Relaxed structures from a DFT study of Se on As's site at the As core of the Lomer edge dislocation in GaAs (F-43m)

They can include metastable forms and reference structures, such as a clean host or a free molecule. Learned potentials proposed many of the starting structures, and made any amorphous part.

The defect in the dipole's cell (As279Ga280Se, net moment 1 μB), relaxed in r2SCAN:
560
Lattice="19.9079 -20.1493 -2.0116 19.9108 20.1493 1.9971 0 0 16.0337" pbc="T T T"
Ga 19.944 -18.003 -0.008
As 22.039 -16.566 -0.009
As 18.072 -16.499 -0.007
Ga 24.433 -12.287 -0.01
Ga 20.447 -12.244 -0.008
Ga 16.549 -12.14 -0.006
Ga 12.629 -11.961 -0.003
As 26.511 -10.89 -0.011
As 18.534 -10.753 -0.007
As 22.458 -10.809 -0.009
As 10.614 -10.664 -0.004
As 14.642 -10.675 -0.006
Ga 8.632 -6.67 -0.003
Ga 12.599 -6.67 -0.005
Ga 16.5 -6.561 -0.006
Ga 20.372 -6.473 -0.008
Ga 24.385 -6.468 -0.01
Ga 28.477 -6.39 -0.011
Ga 32.575 -6.39 -0.012
As 10.615 -5.36 -0.004
As 6.726 -5.222 -0.003
As 14.505 -5.222 -0.005
As 18.357 -5.036 -0.007
As 22.322 -5.026 -0.009
As 26.363 -4.978 -0.01
As 34.688 -4.977 -0.014
As 30.526 -4.87 -0.012
Ga 9.399 -1.236 -0.004
Ga 11.833 -1.237 -0.004
Ga 5.553 -0.821 -0.002
Ga 15.679 -0.821 -0.006
Ga 1.542 -0.74 0
Ga 19.691 -0.741 -0.007
Ga 23.726 -0.7 -0.007
Ga 37.327 -0.699 -0.014
Ga 27.787 -0.634 -0.007
Ga 33.266 -0.634 -0.008
As 19.555 -19.403 1.997
Ga 18.304 -15.09 1.999
Ga 22.259 -15.143 1.995
As 20.335 -13.666 1.997
As 24.346 -13.74 1.994
As 16.482 -13.518 1.998
Ga 18.534 -9.358 1.997
Ga 22.46 -9.363 1.995
Ga 26.502 -9.401 1.993
Ga 10.615 -9.322 2.005
Ga 14.628 -9.328 1.999
As 8.605 -8.013 2.002
As 12.625 -8.013 2
As 16.58 -7.931 1.998
As 20.474 -7.898 1.996
As 24.469 -7.928 1.995
As 28.509 -7.886 1.993
Ga 10.616 -4.028 2.001
Ga 6.845 -3.86 2.002
Ga 14.388 -3.861 2
Ga 18.162 -3.623 1.997
Ga 22.131 -3.595 1.995
Ga 26.223 -3.522 1.995
Ga 34.829 -3.522 1.99
Ga 30.526 -3.375 1.993
As 8.792 -2.511 2
As 12.44 -2.513 2.001
As 5.12 -2.213 2.002
As 16.112 -2.212 1.998
As 20.049 -2.146 1.997
As 24.06 -2.118 1.996
As 36.992 -2.118 1.989
As 28.221 -2.021 1.993
As 32.831 -2.02 1.992
Ga 8.183 1.91 2.002
Ga 13.05 1.91 1.999
Ga 4.052 2.099 2.004
Ga 17.182 2.099 1.997
Ga 21.198 2.146 1.997
Ga 25.121 2.211 1.996
Ga 35.932 2.21 1.991
Ga 28.747 2.614 1.996
Ga 32.3 2.611 1.991
As 10.616 3.104 2
As 6.239 3.467 2.002
As 14.994 3.466 1.999
As 19.103 3.583 1.998
As 23.069 3.65 1.996
As 26.777 3.945 1.995
As 34.271 3.941 1.991
Se 30.525 4.277 1.989
Ga 8.601 7.715 2.001
Ga 12.633 7.715 2
Ga 16.709 7.862 1.999
Ga 20.695 7.905 1.996
Ga 24.592 8.01 1.996
Ga 28.511 8.189 1.996
As 10.617 9.238 2
As 14.631 9.259 2
As 18.683 9.34 1.997
As 22.607 9.398 1.996
As 26.498 9.475 1.995
Ga 24.643 13.589 1.995
Ga 16.759 13.682 1.998
Ga 20.771 13.676 1.997
As 18.82 15.123 1.998
As 22.785 15.113 1.996
Ga 19.955 -18.003 4.001
As 22.046 -16.565 3.999
As 18.085 -16.501 4.003
Ga 24.433 -12.287 3.998
Ga 20.447 -12.244 4.001
Ga 16.549 -12.141 4.004
Ga 12.629 -11.976 4.011
As 26.511 -10.89 3.997
As 18.534 -10.753 4.001
As 22.458 -10.809 4
As 10.615 -10.672 4.004
As 14.638 -10.681 3.999
Ga 8.632 -6.671 4.007
Ga 12.599 -6.671 4.005
Ga 16.5 -6.562 4.003
Ga 20.372 -6.473 4
Ga 24.385 -6.468 3.999
Ga 28.477 -6.39 3.998
Ga 32.575 -6.39 3.996
As 10.615 -5.361 4.005
As 6.726 -5.222 4.006
As 14.505 -5.223 4.004
As 18.357 -5.036 4.001
As 22.322 -5.026 4
As 26.364 -4.977 3.999
As 34.687 -4.978 3.995
As 30.526 -4.87 3.998
Ga 9.399 -1.237 4.005
Ga 11.833 -1.237 4.005
Ga 5.553 -0.821 4.007
Ga 15.678 -0.821 4.002
Ga 1.542 -0.741 4.008
Ga 19.691 -0.741 4.001
Ga 23.726 -0.7 4
Ga 37.327 -0.7 3.993
Ga 27.785 -0.634 3.993
Ga 33.267 -0.634 3.992
As 7.75 0.529 4.006
As 13.482 0.529 4.003
As 3.678 0.696 4.008
As 17.555 0.696 4.001
As 21.587 0.746 4.002
As 25.612 0.831 4.001
As 35.441 0.831 3.996
As 29.282 1.334 4.011
As 31.766 1.331 4.007
Ga 10.617 4.631 4.004
Ga 6.404 4.909 4.006
Ga 14.83 4.909 4.003
Ga 18.882 5.006 4.002
Ga 22.837 5.059 4.002
Ga 26.664 5.301 4.012
Ga 34.386 5.298 4.008
As 8.582 6.21 4.005
As 12.651 6.21 4.004
As 16.795 6.409 4.003
As 20.806 6.484 4.001
As 24.658 6.633 4
As 28.499 6.837 3.99
As 32.552 6.837 3.988
Ga 10.618 10.743 4.004
Ga 14.64 10.748 4.004
Ga 18.682 10.786 4.002
Ga 22.608 10.792 4
Ga 26.513 10.821 4
As 16.673 12.221 4.002
As 24.562 12.219 3.999
As 12.633 12.264 4.004
As 20.668 12.251 4.001
Ga 22.981 16.526 4.001
Ga 19.012 16.554 4.002
As 21.093 18.004 4.001
Ga 30.526 5.634 4.081
As 19.556 -19.403 6.005
Ga 18.305 -15.088 6.007
Ga 22.261 -15.142 6.004
As 20.337 -13.665 6.005
As 24.347 -13.739 6.003
As 16.481 -13.518 6.007
Ga 18.534 -9.358 6.005
Ga 22.461 -9.363 6.004
Ga 26.502 -9.401 6.002
Ga 10.615 -9.328 6.011
Ga 14.626 -9.333 6.006
As 8.606 -8.016 6.01
As 12.624 -8.016 6.007
As 16.578 -7.935 6.005
As 20.474 -7.898 6.004
As 24.469 -7.928 6.003
As 28.509 -7.885 6.002
Ga 10.616 -4.029 6.01
Ga 6.845 -3.861 6.01
Ga 14.388 -3.861 6.008
Ga 18.162 -3.623 6.006
Ga 22.132 -3.594 6.003
Ga 26.226 -3.518 6.002
Ga 34.826 -3.519 5.998
Ga 30.526 -3.37 6
As 8.792 -2.511 6.009
As 12.44 -2.513 6.009
As 5.12 -2.213 6.011
As 16.111 -2.213 6.007
As 20.049 -2.146 6.005
As 24.06 -2.117 6.005
As 36.991 -2.116 5.997
As 28.222 -2.014 6
As 32.828 -2.015 5.999
Ga 8.184 1.91 6.01
Ga 13.049 1.91 6.008
Ga 4.057 2.099 6.012
Ga 17.177 2.099 6.006
Ga 21.187 2.146 6.007
Ga 25.105 2.208 6.008
Ga 35.946 2.208 6.004
Ga 28.776 2.674 6.015
Ga 32.272 2.672 6.012
As 10.617 3.105 6.009
As 6.242 3.467 6.01
As 14.991 3.467 6.007
As 19.096 3.584 6.007
As 23.056 3.648 6.006
As 26.758 3.93 6.01
As 34.291 3.927 6.006
As 30.524 4.256 6.015
Ga 8.601 7.715 6.009
Ga 12.633 7.715 6.008
Ga 16.709 7.862 6.007
Ga 20.695 7.905 6.005
Ga 24.591 8.01 6.007
Ga 28.512 8.173 6.009
As 10.617 9.238 6.009
As 14.631 9.259 6.008
As 18.683 9.34 6.006
As 22.607 9.398 6.004
As 26.502 9.468 6
Ga 24.643 13.588 6.004
Ga 16.759 13.682 6.007
Ga 20.771 13.676 6.005
As 18.82 15.123 6.006
As 22.785 15.113 6.005
Ga 19.955 -18.003 8.009
As 22.046 -16.565 8.007
As 18.085 -16.501 8.009
Ga 24.434 -12.286 8.007
Ga 20.448 -12.243 8.009
Ga 16.55 -12.139 8.01
Ga 12.632 -11.976 8.013
As 26.511 -10.89 8.006
As 18.536 -10.752 8.01
As 22.459 -10.808 8.008
As 10.615 -10.674 8.013
As 14.64 -10.679 8.011
Ga 8.632 -6.673 8.014
Ga 12.599 -6.673 8.012
Ga 16.498 -6.564 8.01
Ga 20.372 -6.474 8.008
Ga 24.385 -6.466 8.006
Ga 28.477 -6.388 8.006
Ga 32.575 -6.388 8.005
As 10.615 -5.363 8.013
As 6.727 -5.223 8.014
As 14.504 -5.224 8.012
As 18.356 -5.038 8.009
As 22.322 -5.026 8.008
As 26.364 -4.976 8.007
As 34.687 -4.976 8.002
As 30.526 -4.867 8.005
Ga 9.399 -1.237 8.013
Ga 11.833 -1.237 8.013
Ga 5.554 -0.821 8.015
Ga 15.678 -0.821 8.011
Ga 1.543 -0.741 8.016
Ga 19.69 -0.741 8.009
Ga 23.726 -0.699 8.01
Ga 37.326 -0.699 8.002
Ga 27.797 -0.628 8.007
Ga 33.255 -0.629 8.005
As 7.75 0.529 8.014
As 13.481 0.529 8.012
As 3.679 0.696 8.016
As 17.553 0.696 8.009
As 21.585 0.746 8.01
As 25.612 0.828 8.01
As 35.441 0.828 8.005
As 29.279 1.333 8.01
As 31.769 1.331 8.006
Ga 10.617 4.631 8.013
Ga 6.405 4.909 8.014
Ga 14.829 4.909 8.011
Ga 18.881 5.007 8.011
Ga 22.837 5.061 8.01
Ga 26.671 5.307 8.013
Ga 34.38 5.305 8.009
Ga 30.526 5.582 8.014
As 8.583 6.21 8.014
As 12.65 6.21 8.012
As 16.794 6.41 8.012
As 20.804 6.484 8.01
As 24.659 6.632 8.009
As 28.513 6.834 8.009
As 32.539 6.833 8.007
Ga 10.617 10.743 8.013
Ga 14.64 10.748 8.013
Ga 18.682 10.786 8.01
Ga 22.608 10.792 8.009
Ga 26.516 10.816 8.007
As 16.673 12.221 8.011
As 24.564 12.215 8.006
As 12.633 12.264 8.013
As 20.668 12.251 8.009
Ga 22.981 16.526 8.009
Ga 19.011 16.555 8.01
As 21.093 18.004 8.009
As 19.556 -19.403 10.012
Ga 18.305 -15.088 10.012
Ga 22.261 -15.142 10.012
As 20.337 -13.665 10.013
As 24.347 -13.739 10.011
As 16.482 -13.518 10.013
Ga 18.534 -9.358 10.014
Ga 22.461 -9.362 10.013
Ga 26.503 -9.4 10.01
Ga 10.615 -9.329 10.015
Ga 14.627 -9.332 10.016
As 8.606 -8.017 10.019
As 12.624 -8.016 10.017
As 16.579 -7.934 10.016
As 20.474 -7.898 10.013
As 24.47 -7.927 10.012
As 28.509 -7.884 10.01
Ga 10.616 -4.029 10.017
Ga 6.845 -3.861 10.017
Ga 14.388 -3.861 10.016
Ga 18.161 -3.624 10.013
Ga 22.132 -3.595 10.012
Ga 26.226 -3.52 10.012
Ga 34.826 -3.52 10.007
Ga 30.526 -3.371 10.009
As 8.792 -2.512 10.017
As 12.44 -2.513 10.017
As 5.12 -2.213 10.019
As 16.111 -2.213 10.015
As 20.049 -2.147 10.013
As 24.06 -2.118 10.013
As 36.991 -2.118 10.006
As 28.222 -2.019 10.01
As 32.829 -2.019 10.009
Ga 8.184 1.91 10.018
Ga 13.048 1.91 10.016
Ga 4.057 2.099 10.02
Ga 17.176 2.099 10.014
Ga 21.187 2.147 10.014
Ga 25.109 2.211 10.012
Ga 35.944 2.21 10.007
Ga 28.785 2.675 10.012
Ga 32.264 2.673 10.007
As 10.617 3.105 10.017
As 6.242 3.467 10.019
As 14.991 3.467 10.016
As 19.095 3.584 10.015
As 23.056 3.648 10.013
As 26.763 3.929 10.011
As 34.286 3.927 10.007
As 30.525 4.267 10.007
Ga 8.602 7.715 10.018
Ga 12.633 7.715 10.017
Ga 16.708 7.863 10.016
Ga 20.693 7.906 10.014
Ga 24.591 8.011 10.012
Ga 28.509 8.174 10.012
As 10.617 9.239 10.017
As 14.631 9.259 10.017
As 18.682 9.341 10.015
As 22.605 9.399 10.013
As 26.501 9.47 10.012
Ga 24.644 13.585 10.011
Ga 16.758 13.683 10.015
Ga 20.771 13.676 10.014
As 18.82 15.124 10.014
As 22.786 15.111 10.013
Ga 19.955 -18.003 12.016
As 22.046 -16.565 12.016
As 18.085 -16.501 12.016
Ga 24.433 -12.287 12.015
Ga 20.447 -12.244 12.017
Ga 16.549 -12.141 12.016
Ga 12.629 -11.977 12.016
As 26.511 -10.89 12.014
As 18.534 -10.753 12.018
As 22.458 -10.808 12.016
As 10.615 -10.673 12.023
As 14.638 -10.681 12.022
Ga 8.632 -6.671 12.021
Ga 12.599 -6.67 12.019
Ga 16.5 -6.562 12.019
Ga 20.372 -6.473 12.017
Ga 24.386 -6.466 12.016
Ga 28.477 -6.388 12.014
Ga 32.575 -6.388 12.013
As 10.615 -5.361 12.021
As 6.726 -5.222 12.022
As 14.505 -5.223 12.02
As 18.357 -5.036 12.018
As 22.323 -5.026 12.017
As 26.364 -4.975 12.017
As 34.687 -4.975 12.012
As 30.526 -4.867 12.014
Ga 9.399 -1.237 12.021
Ga 11.833 -1.238 12.021
Ga 5.554 -0.821 12.023
Ga 15.678 -0.821 12.019
Ga 1.543 -0.741 12.024
Ga 19.69 -0.741 12.017
Ga 23.726 -0.699 12.017
Ga 37.326 -0.699 12.009
Ga 27.797 -0.629 12.014
Ga 33.255 -0.629 12.012
As 7.75 0.529 12.023
As 13.481 0.529 12.02
As 3.679 0.696 12.024
As 17.553 0.696 12.018
As 21.585 0.746 12.017
As 25.612 0.828 12.014
As 35.441 0.828 12.01
As 29.279 1.332 12.013
As 31.77 1.33 12.009
Ga 10.617 4.631 12.021
Ga 6.405 4.909 12.023
Ga 14.829 4.909 12.02
Ga 18.881 5.007 12.019
Ga 22.837 5.061 12.016
Ga 26.671 5.307 12.009
Ga 34.38 5.305 12.005
Ga 30.526 5.58 12.002
As 8.583 6.21 12.022
As 12.651 6.21 12.021
As 16.794 6.409 12.02
As 20.804 6.484 12.017
As 24.659 6.632 12.015
As 28.513 6.833 12.015
As 32.538 6.833 12.014
Ga 10.617 10.744 12.021
Ga 14.64 10.749 12.021
Ga 18.681 10.787 12.019
Ga 22.608 10.792 12.017
Ga 26.515 10.817 12.016
As 16.672 12.223 12.02
As 24.563 12.216 12.017
As 12.633 12.265 12.021
As 20.668 12.252 12.018
Ga 22.981 16.526 12.017
Ga 19.011 16.555 12.019
As 21.094 18.003 12.017
As 19.554 -19.402 14.02
Ga 18.304 -15.09 14.02
Ga 22.259 -15.143 14.02
As 20.335 -13.666 14.022
As 24.346 -13.74 14.019
As 16.48 -13.518 14.023
Ga 18.534 -9.358 14.022
Ga 22.46 -9.363 14.021
Ga 26.502 -9.401 14.018
Ga 10.615 -9.322 14.022
Ga 14.628 -9.328 14.022
As 8.605 -8.013 14.026
As 12.625 -8.013 14.024
As 16.58 -7.932 14.023
As 20.474 -7.898 14.021
As 24.469 -7.928 14.02
As 28.509 -7.885 14.018
Ga 10.616 -4.028 14.025
Ga 6.845 -3.86 14.026
Ga 14.388 -3.861 14.024
Ga 18.162 -3.623 14.022
Ga 22.132 -3.594 14.021
Ga 26.226 -3.518 14.022
Ga 34.826 -3.518 14.017
Ga 30.526 -3.37 14.019
As 8.792 -2.511 14.025
As 12.44 -2.512 14.026
As 5.12 -2.213 14.028
As 16.112 -2.212 14.023
As 20.05 -2.145 14.022
As 24.061 -2.116 14.022
As 36.991 -2.116 14.015
As 28.223 -2.015 14.02
As 32.829 -2.015 14.019
Ga 8.184 1.91 14.027
Ga 13.049 1.909 14.024
Ga 4.057 2.099 14.028
Ga 17.177 2.099 14.022
Ga 21.187 2.146 14.021
Ga 25.105 2.207 14.016
Ga 35.947 2.206 14.011
Ga 28.774 2.672 14.008
Ga 32.275 2.672 14.003
As 10.617 3.105 14.026
As 6.242 3.467 14.027
As 14.991 3.467 14.024
As 19.096 3.584 14.023
As 23.056 3.648 14.02
As 26.758 3.929 14.011
As 34.292 3.927 14.007
As 30.525 4.254 14
Ga 8.601 7.715 14.026
Ga 12.633 7.715 14.025
Ga 16.709 7.862 14.024
Ga 20.695 7.906 14.021
Ga 24.592 8.009 14.019
Ga 28.512 8.173 14.015
As 10.617 9.238 14.025
As 14.631 9.259 14.025
As 18.683 9.341 14.023
As 22.607 9.398 14.021
As 26.503 9.469 14.022
Ga 24.643 13.588 14.02
Ga 16.758 13.683 14.024
Ga 20.77 13.676 14.023
As 18.82 15.124 14.023
As 22.785 15.113 14.021
Ga 30.526 5.637 15.931
As 7.75 0.529 16.031
As 13.482 0.529 16.028
As 3.678 0.696 16.033
As 17.555 0.696 16.026
As 21.587 0.746 16.026
As 25.612 0.832 16.023
As 35.441 0.832 16.019
As 29.282 1.335 16.014
As 31.766 1.332 16.009
Ga 10.617 4.631 16.03
Ga 6.404 4.909 16.031
Ga 14.83 4.908 16.028
Ga 18.883 5.006 16.028
Ga 22.838 5.06 16.024
Ga 26.664 5.297 16.01
Ga 34.387 5.294 16.007
As 8.582 6.21 16.03
As 12.651 6.21 16.029
As 16.796 6.409 16.029
As 20.806 6.484 16.026
As 24.66 6.632 16.025
As 28.497 6.837 16.035
As 32.554 6.835 16.033
Ga 10.618 10.743 16.03
Ga 14.64 10.748 16.029
Ga 18.682 10.786 16.027
Ga 22.608 10.792 16.025
Ga 26.514 10.821 16.022
As 16.673 12.221 16.028
As 24.562 12.218 16.024
As 12.633 12.264 16.029
As 20.668 12.251 16.026
Ga 22.981 16.527 16.026
Ga 19.011 16.556 16.028
As 21.093 18.004 16.026
